Simulation summary

Within r²SCAN, a (101̄0) thin film of TiV₂ (thickness t ≈ 13 Å) is found to have a vacuum work function of 4.0 eV.

tetragonal Pd₃Te in I4̄ was studied in HSE06, where its theoretical band gap equals 0.0 eV. When Pd3Te (phase not stated) is measured, the band gap is 0 eV (a metal, no gap).

Within MACE-MPA-0+D3(BJ) (machine-learned potential), orthorhombic HfIn₂O₅ in Cmcm is found to have a lowest Γ-point phonon frequency excluding acoustic modes (imaginary reported as negative) of 71.16 1/cm.

Within HISS+SOC, the (100) surface of RbMgAgTe2 in I-4m2 (9.0 Å film) (remark: doubtful: the cells may differ in a second way, such as a distortion that only some of them made, so their differences needn't come from the stated change) is found to have a theoretical smallest direct gap of 2.348 eV.

Within LDA, Pt on the Na site (Pt_Na) in rhombohedral Ag₂BiBr₆Na in R3 (1 in every 4 substituted) (remark: doubtful) is found to have a total spin moment per cell of 0.247 Bohr magnetons and a largest local magnetic moment (spin contribution) of 0.148 Bohr magnetons.

Within GGA-PBEsol, the (112̄0) face of hcp Au in P6₃/mmc (7.2 Å thin film) (remark: doubtful) is found to have a D(E) averaged from about 0.2 eV below to about 0.2 eV above E_F of 0.281 states/eV per atom.

rhombohedral ordered In₀.₆Ga₀.₄As₀.₄Sb₀.₆ in R3m was studied in GGA-PBEsol, where its bulk modulus K equals 50 GPa.

rhombohedral As₃S₄Sc₈Se in R3̄m was studied in HISS, where its D(E) averaged from about 0.4 eV below to about 0.4 eV above E_F equals 0.317 states/eV per atom.

Within GGA-PBEsol, a neutral W monovacancy (V_W) in orthorhombic Co₅MoNbW in Amm2 (pure-element reservoirs, 32-atom supercell) is found to have an energy of formation of 3.2 eV.

Within SOGGA11, Ga5P4Sb in Cm is found to have a theoretical highest occupied to lowest unoccupied eigenvalue gap of 0.000 eV.

Within vdW-DF2, orthorhombic Br₂ClZr in Cmcm (remark: doubtful: the cell's symmetry or starting geometry may have kept it from a lower structure) is found to have a D(E) averaged from about 0.4 eV below to about 0.4 eV above E_F of 0.846 states/eV per atom.

Within GGA-PBEsol, the (100) face of tetragonal BaIn₃Mg in I4̄m2 (4.8 Å thin film) is found to have a surface energy γ of 0.7 J/m^2.

Within GGA-PBEsol, the (100) face of orthorhombic ordered Mg₀.₅Cd₀.₅Te in Pmn2₁ (11.4 Å thin film) is found to have a theoretical band gap of 2.0 eV.

A neutral Ti antisite on the Pd site (Ti_Pd) in orthorhombic InPd₂SbTi₂ in Fdd2 (pure-element reservoirs, 24-atom supercell) was studied in PET-OMat-S (machine-learned potential), where its energy of formation equals 3.1 eV.

Within r²SCAN, a neutral Si monovacancy (V_Si) (site 3 of 5) in monoclinic CSi₅ in P2/m (24-atom supercell) is found to have an average nearest-neighbor outward relaxation at the defect site of -0.393 Å and a max. displacement of host atoms of 1.090 Å.

The (010) face of monoclinic Ca₅MnP₄ in Cm (4.0 Å thin film) was studied in HSE12s (remark: not the ground state), where its largest local magnetic moment (spin contribution) equals 4.409 Bohr magnetons.